formula; symmetry; case; functional; remark; lowest principal value of the saddle's elastic dipole less the ground state's orientation average (positive if it expands the crystal) [eV]; middle principal value of the saddle's elastic dipole less the ground state's orientation average (positive if it expands the crystal) [eV]; highest principal value of the saddle's elastic dipole less the ground state's orientation average (positive if it expands the crystal) [eV]
BN; F-43m; P migration by the vacancy mechanism, path: the lowest for long-range travel, on N's site, paired with a vacancy of N, charge +1; DFT (r2SCAN); not checked against measurements; -10.3; 0.6; 37.1
C; Fd-3m; Ga migration by the vacancy mechanism, path: the lowest for long-range travel, on C's site, paired with a vacancy of C, charge -2; hybrid DFT (HSE06); "depends on the cell's size; the same calculation in r2SCAN missed its lab check"; -21.0; 17.6; 48.6
low quartz (SiO₂); -; arsenic interstitial migration, path: the lowest for long-range travel along one line, charge -1; DFT (r2SCAN); "a rival form or path lies close; depends on the cell's size; not checked against measurements"; -7.9; -1.9; 8.7
monoclinic ZrO2; P21/c; Cl migration by the vacancy mechanism, path: the lowest for long-range travel within one plane, on O's site, paired with a vacancy of O, charge +3; DFT (r2SCAN); "a rival form or path lies close; not checked against measurements"; -16.1; -5.7; 10.7
monoclinic HfO₂; P2₁/c, no. 14; boron interstitial migration, path: the lowest for long-range travel along one line, charge +3; DFT-PBEsol; "a rival form or path lies close; not checked against measurements"; -11.7; -5.0; 4.7
gallium nitride (GaN); -; nickel interstitial migration, path: the lowest for long-range travel within one plane, charge 0; DFT (r2SCAN); not checked against measurements; -3.4; 0.0; 5.0
ordered Hf₀.₅Zr₀.₅O₂; Pc, no. 7; silver interstitial migration, an ordered alloy, path: the lowest for long-range travel along one line, charge +1; hybrid DFT (HSE06); "a rival form or path lies close; not checked against measurements"; -11.6; 2.5; 21.3
Mo; Im-3m; Ti migration by the vacancy mechanism, path: the lowest for long-range travel, on Mo's site, paired with a vacancy of Mo; RPBE; "a rival form or path lies close; the same calculation in PBEsol missed its lab check"; -3.5; 3.1; 3.2